DFT results

The band of the O-H stretch of weakly hydrogen-bonded OH bonded to Si (one mode per cell) at the reacting site before the step Zn-O-H* + Hf(NMe2)4 → Zn-O-Hf(NMe2)3* + HNMe2 (earlier: ZnMe2 binds at O-H and loses Me as CH4, then H2O replaces the grafted group's Me with OH, releasing CH4) on α-cristobalite SiO2(101) with 4.9 single silanols per nm² (1.6 nm² cell) was studied in PBEsol (remark: not checked against measurements), where its infrared intensity (per cell, field normal to the surface) equals 15 km/mol.